First-principles data

r2SCAN gives La2SnTe in C2/c a mean free path above which phonons carry half of the heat at 300 K (Boltzmann transport, r²SCAN) of 48.3 nm and a Γ_4ph/Γ_total of heat-carrying phonons (r2SCAN, 300 K) of 16.51 %. r2SCAN predicts that In₂SnSe in I4̄2d has a mean free path above which phonons carry half of the heat at 300 K (Boltzmann transport, r²SCAN) of 97.6 nm and a Γ_4ph/Γ_total of heat-carrying phonons at 300 K (r2SCAN, BTE) of 17.0 %. r2SCAN gives LiRuF₆ in R3̄ a mean free path above which phonons carry half of the heat at 300 K (Boltzmann transport, r²SCAN) of 7.6 nm and a Γ_4ph/Γ_total of heat-carrying phonons at 300 K (r2SCAN, BTE) of 21.0 %. r2SCAN gives Y2AgS in Cmcm a mean free path above which phonons carry half of the heat at 300 K (Boltzmann transport, r²SCAN) of 16.9 nm and a Γ_4ph/Γ_total of heat-carrying phonons at 300 K (r2SCAN, BTE) of 10.0 %. r2SCAN predicts that Cu₂CdSnTe₂Se₂ in Fmm2 has a mean free path above which phonons carry half of the heat at 300 K (Boltzmann transport, r²SCAN) of 126.0 nm and a Γ_4ph/Γ_total of heat-carrying phonons at 300 K (r2SCAN, BTE) of 17.0 %. r²SCAN+rVV10 predicts that Bi8Se3 in R-3m has a mean free path above which phonons carry half of the heat at 300 K (Boltzmann transport, r²SCAN) of 14.1 nm and a Γ_4ph/Γ_total of heat-carrying phonons at 300 K (r2SCAN, BTE) of 20.6 %. r2SCAN predicts that Ho₂C₂Te in C2/c has a mean free path above which phonons carry half of the heat at 300 K (Boltzmann transport, r²SCAN) of 10.3 nm and a Γ_4ph/Γ_total of heat-carrying phonons at 300 K (r2SCAN, BTE) of 12.0 %. r2SCAN predicts that HfTi₂N₄ in Cmcm has a mean free path above which phonons carry half of the heat at 300 K (Boltzmann transport, r²SCAN) of 9.1 nm and a Γ_4ph/Γ_total of heat-carrying phonons at 300 K (r2SCAN, BTE) of 18.7 %. r2SCAN gives K₂MnSe₂ in Ibam a mean free path above which phonons carry half of the heat at 300 K (Boltzmann transport, r²SCAN) of 15.4 nm and a Γ_4ph/Γ_total of heat-carrying phonons at 300 K (r2SCAN, BTE) of 12.5 %. r²SCAN+rVV10 predicts that AgCu₂AsTe₄ in I4̄2m has a mean free path above which phonons carry half of the heat at 300 K (Boltzmann transport, r²SCAN) of 35.7 nm and a Γ_4ph/Γ_total of heat-carrying phonons at 300 K (r2SCAN, BTE) of 21.3 %. r2SCAN predicts that YIr₂O₆ in P3̄1m has a mean free path above which phonons carry half of the heat at 300 K (Boltzmann transport, r²SCAN) of 33.0 nm, a Γ_4ph/Γ_total of heat-carrying phonons at 300 K (r2SCAN, BTE) of 3.3 % and a lattice thermal conductivity enhancement on isotopic purification at 300 K (r2SCAN) of 0.24 %. r2SCAN gives Y3PtO in Cmcm a mean free path above which phonons carry half of the heat at 300 K (Boltzmann transport, r²SCAN) of 6.1 nm, a Γ_4ph/Γ_total of heat-carrying phonons at 300 K (r2SCAN, BTE) of 10.4 % and a lattice thermal conductivity enhancement on isotopic purification at 300 K (r2SCAN) of 0.04 %. r2SCAN gives Ba₂MnTe₃ in Pnma a mean free path above which phonons carry half of the heat at 300 K (Boltzmann transport, r²SCAN) of 17.1 nm, a Γ_4ph/Γ_total of heat-carrying phonons at 300 K (r2SCAN, BTE) of 9.5 % and a ratio of polycrystalline to single-crystal lattice thermal conductivity for 50 nm grains at 300 K in r2SCAN of 71.6 %. r²SCAN+rVV10 gives chalcopyrite CdSnAs₂ a mean free path above which phonons carry half of the heat at 300 K (Boltzmann transport, r²SCAN) of 225.0 nm and a Γ_4ph/Γ_total of heat-carrying phonons at 300 K (r2SCAN, BTE) of 21.7 %. r2SCAN predicts that ordered Mg₀.₂Hg₀.₈Te in I4̄m2 has a mean free path above which phonons carry half of the heat at 300 K (Boltzmann transport, r²SCAN) of 50.2 nm and a Γ_4ph/Γ_total of heat-carrying phonons at 300 K (r2SCAN, BTE) of 44.1 %. r2SCAN predicts that MnV₂O₅ in Cmcm has a mean free path above which phonons carry half of the heat at 300 K (Boltzmann transport, r²SCAN) of 64.2 nm and a Γ_4ph/Γ_total of heat-carrying phonons at 300 K (r2SCAN, BTE) of 5.8 %.